## U3O8 (P-62m, #189), Amm2 starting geometry
PBEsol+SOC results
energy relative to the Cmmm phase: -0.87 meV per atom

## Zr2FeRh (Fm-3m, #225)
mBEEF results
remark: doubtful: it includes the strain energy of another functional's geometry
energy relative to the Cmmm phase: 10.19 meV per atom

## Pt5Cu (P4/mmm, #123)
vdW-DF2 results
remark: doubtful: it includes the strain energy of another functional's geometry
energy relative to the Cmmm phase: 38.64 meV per atom

## CrCo5 (P4/mmm, #123)
r2SCAN results
remark: doubtful: it includes the strain energy of another functional's geometry
energy relative to the Cmmm phase: -65.81 meV per atom

## Mg5Y (C2/m, #12)
HSE06 results
remark: doubtful: it includes the strain energy of another functional's geometry
energy relative to the Cmmm phase: 31.91 meV per atom